First-principles data

r2SCAN meta-GGA predicts that ThHfFe2H6 (space group R-3m, rhombohedral) has a bulk modulus B of 145 GPa. r2SCAN meta-GGA gives Mg2IrSi (space group P63/mmc) a bulk modulus B of 117 GPa. r²SCAN+U predicts that AgNi(SO4)F (space group P-1, triclinic) has a bulk modulus B of 64 GPa. r2SCAN meta-GGA gives LiBaB3S6 (space group Cc, monoclinic) a bulk modulus B of 23 GPa.